{"compound": "parallel bilayer of GaS in AbbA AbbA stacking", "system": "compressive normal stress of 4 GPa across the layers, letters run bottom to top, capital letters denote anions", "method": "DFT (LDA)", "remark": "not checked against measurements", "energy or enthalpy relative to AbbA BccB stacking [meV per unit cell]": 226.05, "vertical distance between the nearest atomic planes of adjacent layers [angstrom]": 3.247}